Simulation summary

Q: What does LAK on r2SCAN geometries give for an O atom (bonded to 2 In, 1 Ga and 1 Zn; 2.65 Å from the defect) at interstitial H (charge +1; as a hydroxyl; nearest metals Zn at 2.5 Å, Zn at 2.5 Å, In at 2.6 Å, In at 2.8 Å and In at 3.1 Å) in am-InGaZnO$_{4}$ (remark: such values missed their lab check; a learned potential made the glass; includes a lasting rearrangement of the glass)?
A: The ¹⁷O quadrupole coupling C_Q (eQV_zz/h) is -3.21 MHz.

Task: estimate the HISS result for a N-on-Ga antisite defect in gallium mononitride (net spin moment: 1 μB for charge +3, 0 μB for charge +2) (remark: such barriers missed their lab check, and real ones can be far lower).
Answer: electron capture barrier E$_{b}$ (classical, CCD, initial charge state q = +3) 2.36 eV, electron capture barrier from Marcus theory (initial charge state +3) 2.13 eV, classical hole trapping barrier from configuration-coordinate potential energy curves, defect charge +2 before capture 0.00 eV and Marcus-theory energy barrier to hole capture, initial charge +2 0.00 eV

Task: estimate the transition-state theory on r2SCAN+rVV10 result for the reaction SiMe3(NMe2) → C5H14NSi* + H* (by C-H scission; SiMe3(NMe2) = (dimethylamino)trimethylsilane) on clean C54-TiSi$_{2}$(001) (surface cell area 1.57 nm², p = 10 Pa) (remark: this method missed its lab check on sticking probabilities; includes a rearrangement of the surface; the slab has a lower form).
Answer: activation energy of the reaction from the adsorbed state, from the local Arrhenius slope at 250 °C 0.81 eV, log10 of the prefactor of the reaction from the adsorbed state in s⁻¹ at 250 °C 12.5 and log10 of the first-order rate constant for reaction of the adsorbed species, in s⁻¹, at 250 °C 4.7

Task: estimate the ωB97M-V//ωB97X-D3(BJ) result for the gas-phase dissociative electron attachment e⁻ + HfMe2 → HfMe + CH3⁻ (remark: not checked against measurements; the spin-orbit correction may lower a closed shell slightly too much).
Answer: thermochemical onset at 0 K 2.98 eV

Q: What does rev-vdW-DF2 give for Ta$_{6}$Zn$_{7}$ (R-3m) (remark: not checked against measurements)?
A: The harmonic formation free energy at 200 °C is -0.051 eV atom⁻¹, the harmonic formation free energy at 300 °C is -0.043 eV atom⁻¹ and the harmonic formation free energy at 400 °C is -0.035 eV atom⁻¹.

Q: What does PW6B95-D3(BJ)//ωB97X-D3(BJ) give for the reactant-side complex (Si(CH$_{3}$)$_{3}$(OCH$_{3}$) + HOSiH$_{2}$OSiH$_{2}$OH → Si(CH$_{3}$)$_{3}$(OSiH$_{2}$OSiH$_{2}$OH) + CH$_{3}$OH, gas phase) (singlet; path: proton relay through the neighboring OH; second reactant: a molecular model of a pair of neighbouring silanols; surface modeled: silica) (remark: not checked against measurements)?
A: The enthalpy minus the summed enthalpies of the isolated reactants, all at 298 K is -44.8 kJ/mol.

Q: What does ωB97M-V//ωB97X-D3(BJ) give for the gas-phase dissociation InMe2(CH2SiMe3)⁻ → InMe2 + CH2SiMe3⁻ (remark: not checked against measurements)?
A: The dissociation energy at 0 K is 2.35 eV.

Q: What does r2SCAN+rVV10 with PBEsol's Born charges and ε∞ give for Be-substituted rocksalt MgO (1 Be_Mg per 16-f.u. cell) ((001) film at +2% biaxial strain, space group Cm, pseudocubic axes a ≤ b, single domain at 0 K and fixed strain) (remark: not checked against measurements; r2SCAN+rVV10 misses the rise in permittivity seen in real (Be,Mg)O films)?
A: The ΔD/(ε$_{0}$ ΔE) normal to the film between E = ±1 MV/cm is 8.56, the induced polarization along the film normal at E = 1 MV/cm (stiffer bias polarity) is 0.67 μC/cm2 and the capacitive energy density at 1 MV/cm (E ⊥ film plane, stiffer bias direction) is 0.33 J/cm³.

Q: What does r2SCAN on r2SCAN+rVV10 geometries give for a surface O atom (bonded to Si, and to Si of the adsorbate; 0.7 Å below the adsorbate-free surface's top heavy atom; one of 3 alike) beside the adsorbed product of the step O-H* + (O)2Si(SiCl3)Cl* → (O)3Si(SiCl3)* + HCl (earlier: Si2Cl6 binds at O-H and loses Cl as HCl, then the grafted group loses Cl as HCl to another O-H; SiCl3 = trichlorosilyl) on amorphous SiO2 with 4.1 OH per nm² (coverage 0.69 per nm²) (remark: one small patch, and a learned potential made the glass; the surface is metastable, as it has a lower form; the product may have lower forms)?
A: The ground-state partial charge on O from Bader analysis is -1.61 e, the Bader atomic charge q(O) in the core-hole final state, hole charge counted is -0.91 e and the initial-state O 1s CLS range over like atoms (max − min) is 0.46 eV.

Task: estimate the HSE06 on r2SCAN+rVV10 geometries result for planar-constrained hexagonal h-GaN with 4.17% of the cations replaced by Sb (stress-free, Ga$_{46}$Sb$_{2}$N$_{48}$ SQS supercell, one configuration) (remark: not checked against measurements).
Answer: highest occupied level relative to that of the wurtzite phase, aligned at the anions 0.29 eV and conduction band minimum relative to that of the wurtzite phase, anion-aligned -0.12 eV

Q: What does PBEsol ΔSCF on r2SCAN+rVV10 geometries give for a surface N atom (bonded to 2 Si, and to C of the adsorbate; 0.2 Å below the adsorbate-free surface's top heavy atom) beside reacted acetic acid (split into C2H3O (on N and Si) and OH (on Si)) on clean β-Si$_{3}$N$_{4}$(0001) surface (adsorbate coverage of 0.67 per nm²) (remark: its lab check passed, but had no case like this; the surface is metastable, as it has a lower form; other products may be lower)?
A: The N 1s binding energy (referenced to the vacuum level of the adsorbate-free surface, calibrated to one measured line) is 404.87 eV and the XPS chemical shift of N 1s from the substrate component is 2.06 eV.

Q: What does harmonic transition-state theory on optB88-vdW//rev-vdW-DF2 give for the SiH$_{2}$I$_{2}$* ⟶ SiH$_{2}$I* + I* dissociation on the mixed Ru/Si-terminated (110) facet of RuSi (CsCl type) (remark: the same calculation in rev-vdW-DF2 missed its lab check on barriers; it probably has a faster way to split; only an estimate, as no saddle converged)?
A: The log₁₀ of the forward rate constant k$_{f}$ (s⁻¹) at 200 °C is 11.0, the log₁₀ of the forward rate constant k$_{f}$ (s⁻¹) at 300 °C is 11.3, the log₁₀ of the forward rate constant k$_{f}$ (s⁻¹) at 400 °C is 11.5, the log10 of the reverse reaction rate per site in s⁻¹ at unit coverages and 300 °C is 4.7 and the log10 of the reactive sticking probability at 300 °C is 0.0.

Task: estimate the rev-vdW-DF2 result for MoOCl4 adsorbed on bare Ir(111) (coverage 0.98 per nm², reacted: split into MoOCl3 (on Ir) and Cl (on Ir), 1 Mo-Cl bond opened) (remark: the same calculation in r2SCAN+rVV10 missed its lab check; other products may be lower).
Answer: E$_{ads}$ for reactive adsorption from the gas phase (negative if exothermic) -3.21 eV

Q: What does r²SCAN give for Ag at the Σ27 (115)[1-10] symmetric tilt grain boundary in fcc Cu (substituting for Cu 2.6 Å from the boundary plane, one solute atom per 1.00 nm²) (remark: this method missed its lab check)?
A: The E$_{seg}$ vs. substitutional solute in bulk Cu (E$_{seg}$ < 0: segregation favored) is -0.07 eV.

Q: What does binary-encounter-Bethe (BEB) theory on Hartree-Fock orbitals with an ωB97M-V threshold give for gaseous InMe(NEt2) (name: (diethylamido)(methyl)indium) (remark: not checked against measurements)?
A: The Maxwellian electron-impact ionization rate coefficient at T$_{e}$ = 2 eV is 9.5e-16 m³/s, the Maxwellian electron-impact ionization rate coefficient at T$_{e}$ = 3 eV is 5.6e-15 m³/s, the Maxwellian electron-impact ionization rate coefficient at T$_{e}$ = 5 eV is 3e-14 m³/s and the Maxwellian electron-impact ionization rate coefficient at T$_{e}$ = 10 eV is 1.4e-13 m³/s.

Task: estimate the transition-state theory on ωB97M(2)//PBE0-D3(BJ) with Lindemann falloff result for the gas-phase reaction CF2CCHC(CF2)OH → CF2CCCCF2 + H2O (remark: the same calculation in ωB97M-V missed its lab check on main-group rates).
Answer: log10 of the pressure-dependent rate constant in s⁻¹ at 300 °C and 100 Pa of N$_{2}$ -17.6

Task: estimate the PBEsol result for polar orthorhombic (Pca21) ZrO$_{2}$ with Sr on 6.25% of the cation sites and compensating vacancies on 3.12% of the O sites (cell and ions relaxed to zero stress, single Zr$_{30}$Sr$_{2}$O$_{62}$ SQS cell, single-domain state, 1 along the long axis, 3 along P measured from the fluorite phase) (remark: not checked against measurements).
Answer: second-order elastic constant C44 76 GPa, second-order elastic constant C55 68 GPa and second-order elastic constant C66 94 GPa

Q: What does PBE0-D3(BJ)//ωB97X-D3(BJ) give for dissociative electron capture by gaseous CH$_{2}$FCHF to give CH$_{2}$FCF + H⁻ (parent molecule: 1,2-difluoroethyl radical) (remark: not checked against measurements)?
A: The thermochemical onset at 0 K is 3.40 eV.

Task: estimate the r²SCAN result for C on the O site paired with the O vacancy in polar orthorhombic hafnium(IV) oxide (Pca2$_{1}$) (ground-state structure at each charge state q) (remark: its two charges lie on unlike sites or axes; not checked against measurements).
Answer: ε(0/2-) − E$_{v}$ 3.69 eV, pressure derivative of the (0/-2) level position above the valence-band maximum 4 meV/GPa and pressure coefficient of the depth of the (0/-2) charge transition level below the conduction band edge 7 meV/GPa

Task: estimate the r2SCAN+rVV10 result for the reaction Zn* + 2 F* + 2 Ga(NMe2)3(g) → Zn vacancy + Zn(NMe2)2(g) + 2 GaF(NMe2)2(g) at a top Zn atom (originally bonded to 4 F and 1 O) on fluorinated wurtzite ZnO(10-10), with 11.9 F per nm² (1.34 nm² cell) (remark: this method missed its lab check on which materials etch; the last uptake includes an O atom's return to its site; the surface is metastable, as it has a lower form).
Answer: overall ΔE per removed atom 2.53 eV

Task: estimate the r²SCAN result for the IDB*-type inversion domain boundary on the (10-10) plane of indium mononitride (P6$_{3}$mc) (compressed by 3% perpendicular to the plane, with the work term for that constant stress included) (remark: not checked against measurements).
Answer: fault energy per unit area 247 mJ/m²

Task: estimate the RPBE//r2SCAN+rVV10 result for the reaction SiMe3(NMe2) → SiMe3* + NMe2* (dissociative adsorption) on clean (110) surface of InP (periodic surface cell, 1.47 nm²) (remark: not checked against measurements).
Answer: adsorption energy of the reactant before it reacts (negative values mean binding) 0.23 eV and reaction energy from separated reactants to product 0.76 eV

Q: What does LDA give for polar orthorhombic (Pca21) HfO$_{2}$ with Sm on 6.25% of the cation sites and compensating vacancies on 1.56% of the O sites (stress-free, Hf$_{30}$Sm$_{2}$O$_{63}$ SQS supercell, one configuration) (remark: not checked against measurements)?
A: The Hill average of the bulk modulus, K$_{H}$ is 225 GPa and the arithmetic mean of the Voigt and Reuss shear moduli is 109 GPa.

Task: estimate the ωB97M-V//ωB97X-D3(BJ) result for gaseous CH2Br (name: bromomethyl radical).
Answer: energy change on structural relaxation of the cation after vertical ionization -0.17 eV and energy of the relaxed anion relative to the anion at the neutral geometry -0.68 eV